First-principles data

Crystal & Space group & Theory & Calculated band gap [eV] \\
\hline
BaW$_{2}$O$_{6}$ & C2/m & GW (G0W0@r2SCAN) & 1.67 \\